First-principles data

rhombohedral KIrSe2(11-20) surface [R-3m, #166], d_slab = 11.6 Å by PET-OMAD-S (machine-learned potential) => E_surf 0.88 J m-2
tetragonal WPt5Zn4(101) surface [P4/mmm, #123], d_slab = 5.5 Å by PBEsol => E_surf 1.83 J m-2
orthorhombic InGaNAs(110) surface [Pmc2_1, #26], d_slab = 16.4 Å by PET-OMAD-S (machine-learned potential) => E_surf 0.65 J m-2
tetragonal Hf2TiNbN4(100) surface [I-4m2, #119], d_slab = 4.4 Å by r2SCAN => E_surf 1.46 J m-2
tetragonal Cs2SnBr4I2(100) surface [I4/mmm, #139], d_slab = 15.9 Å by HISS (remark: doubtful: it includes the strain energy of another functional's geometry) => E_surf 0.07 J m-2
tetragonal Ca3Mg4(110) surface [I4/mmm, #139], d_slab = 7.9 Å by PET-MAD-S 1.6 (machine-learned potential) => E_surf 0.58 J m-2
monoclinic TaAu5(100) surface [C2/m, #12], d_slab = 11.9 Å by LDA (remark: doubtful: it includes the strain energy of another functional's geometry) => E_surf 1.47 J m-2
rhombohedral Cr3N2(0001) surface [R-3c, #167], d_slab = 9.4 Å by LDA (remark: doubtful: it includes the strain energy of another functional's geometry) => E_surf 2.62 J m-2
monoclinic Ti3Sn2N5(100) surface [C2/m, #12], d_slab = 20.0 Å by r2SCAN (remark: doubtful: it includes the strain energy of another functional's geometry) => E_surf -1.65 J m-2
La2YScO6 [P21/c], (010) surface, 8.9 Å film by SevenNet-0 (machine-learned potential) => E_surf 0.93 J m-2
Nb4SnSe8 [F-43m], (001) surface, 5.3 Å film by r2SCAN+SOC (remark: doubtful: it includes the strain energy of another functional's geometry) => E_surf 0.32 J m-2
In2AlPSb2 [I-4m2], (100) surface, 4.4 Å film by HSE06 => E_surf 0.44 J m-2